HSE run on Cr4MoSc [F-43m] finished: isotropic Poisson ratio (VRH) = 0.363
HSE run on TaCa6O8 [Fm-3m] finished: isotropic Poisson ratio (VRH) = 0.230
GGA-PBEsol run on Cs2PoAt6 [Fm-3m] finished: isotropic Poisson ratio (VRH) = 0.308, polycrystalline longitudinal sound velocity = 1.738 km s⁻¹, transverse elastic wave velocity in the polycrystal = 0.915 km s⁻¹, elastic Debye temperature θD = 84.12 K